When La6P2OSe3 (C2/m) is calculated with r²SCAN+rVV10, the bulk elastic modulus is 80 GPa.
When Bi2(CO3)3 (I2_13) is calculated with r²SCAN, the valence-band separation Ev1 − Ev2 is 0.03 eV.
We ran r²SCAN on Ta5Cr4Rh (P4/mmm) and found that its average Bader volume of Ta is 15.7 Å^3, its average Bader volume of Cr is 13.2 Å^3 and its average Bader volume of Rh is 18.3 Å^3.
When CrNbF6 (I4/mmm) is calculated with HSE06, the calculated lowest direct bandgap is 2.50 eV.
When CaMoO3 (P2_1/c) is calculated with r²SCAN+U, the Pugh ratio (K/G) is 2.09, the speed of longitudinal sound waves is 7.59 km/s, the transverse sound velocity is 4.10 km/s, the average elastic wave velocity vm is 4.58 km/s, the Debye temperature (ΘD) is 596 K and the theoretical minimum κL is 1.7 W m-1 K-1.
When Li4Tb3ErS8 (R-3m) is calculated with r²SCAN, the V/N is 20.4 Å3/atom.
When K2SrCl4 (Pbam) is calculated with r²SCAN+rVV10 shifted to the HSE06 gap, the na(589 nm) is 1.60, the refractive index along the b axis at 589 nm is 1.60 and the refractive index n in the crystallographic c direction at λ = 589 nm is 1.61.
When YScInAl (F-43m) is calculated with r²SCAN, the g(EF) is 0.45 per eV per atom.